First-principles data

Compound  Symmetry  System  Method  Remark  Result
ordered Hf$_{0.5}$Zr$_{0.5}$O$_{2}$  Pc  (F$_\text{O}$–V$_\text{Hf}$) defect complex, ordered alloy  HSE06 hybrid DFT  F_O–v_Hf(+1) can rearrange into a lower defect; the host may rearrange around F_O–v_Hf(+1); F_O–v_Hf can rearrange into a lower defect; v_Hf(0) can rearrange into a lower defect; the host may rearrange around v_Hf(0); v_Hf can rearrange into a lower defect  pair binding energy (positive if bound) for Fermi level at the host's own trapped hole's level 0.51 eV
monoclinic zirconium oxide  -  (La$_\text{Zr}$–N$_\text{O}$) defect complex  HSE06 hybrid DFT  -  pair binding energy (positive if bound) for La$_\text{Zr}^{1-}$ + N$_\text{O}^{4+}$ ⇌ (La$_\text{Zr}$–N$_\text{O}$)$^{3+}$ 1.08 eV; pair binding energy (positive if bound) for La$_\text{Zr}^{1-}$ + N$_\text{O}^{2+}$ ⇌ (La$_\text{Zr}$–N$_\text{O}$)$^{1+}$ 0.81 eV; pair binding energy (positive if bound) for La$_\text{Zr}^{1-}$ + N$_\text{O}^{1+}$ ⇌ (La$_\text{Zr}$–N$_\text{O}$)$^{0}$ 0.70 eV; pair binding energy (positive if bound) for La$_\text{Zr}^{1-}$ + N$_\text{O}^{1-}$ ⇌ (La$_\text{Zr}$–N$_\text{O}$)$^{2-}$ -0.37 eV
wurtzite zinc(II) oxide  -  (Cl$_\text{O}$–Si$_\text{Zn}$) defect complex  HSE06 hybrid DFT  -  pair binding energy (positive if bound) for Cl$_\text{O}^{1+}$ + Si$_\text{Zn}^{2+}$ ⇌ (Cl$_\text{O}$–Si$_\text{Zn}$)$^{3+}$ -1.40 eV
c-silicon  -  (Pt$_\text{Si}$–S$_\text{Si}$) defect complex  HSE06 hybrid DFT  -  pair binding energy (positive if bound) for Fermi energy at the valence band edge 0.84 eV; pair binding energy (positive if bound) for Fermi energy at mid-gap 1.53 eV; pair binding energy (positive if bound) for Fermi energy at the conduction band edge 1.68 eV; pair binding energy (positive if bound) for neutral pair from neutral constituents 1.75 eV
polar orthorhombic hafnium dioxide  Pca2$_{1}$  (Al$_\text{Hf}$–Y$_\text{Hf}$) defect complex  PBE0  -  pair binding energy (positive if bound) for Al$_\text{Hf}^{0}$ + Y$_\text{Hf}^{0}$ ⇌ (Al$_\text{Hf}$–Y$_\text{Hf}$)$^{0}$ 1.35 eV; pair binding energy (positive if bound) for Al$_\text{Hf}^{1-}$ + Y$_\text{Hf}^{1-}$ ⇌ (Al$_\text{Hf}$–Y$_\text{Hf}$)$^{2-}$ 0.00 eV
IGZO (InGaZnO$_{4}$)  P2/m  (Li$_\text{Zn}$–V$_\text{In}$) defect complex, ordered alloy  HSE06 hybrid DFT  Li_Zn–v_In(+1) can rearrange into a lower defect; the host may rearrange around Li_Zn–v_In(+1); a lower state of Li_Zn–v_In(+1) may be missing; Li_Zn–v_In can rearrange into a lower defect; the host may rearrange around v_In(0)  pair binding energy (positive if bound) for Fermi energy at the valence band edge 1.09 eV
alpha-quartz SiO2  P3221  Ga on Si's site next to N on O's site  HSE06 hybrid DFT  the host may rearrange around Ga_Si–N_O(+3); Ga_Si–N_O(+3) may not be converged  pair binding energy (positive if bound) for Ga$_\text{Si}^{1+}$ + N$_\text{O}^{1+}$ + h⁺ ⇌ (Ga$_\text{Si}$–N$_\text{O}$)$^{3+}$ 4.03 eV
β-Ga2O3  C2/m  In on Ga's site next to S on O's site  PBE0  -  pair binding energy (positive if bound) for In$_\text{Ga}^{0}$ + S$_\text{O}^{2+}$ ⇌ (In$_\text{Ga}$–S$_\text{O}$)$^{2+}$ -0.04 eV; pair binding energy (positive if bound) for In$_\text{Ga}^{0}$ + S$_\text{O}^{0}$ ⇌ (In$_\text{Ga}$–S$_\text{O}$)$^{0}$ -0.10 eV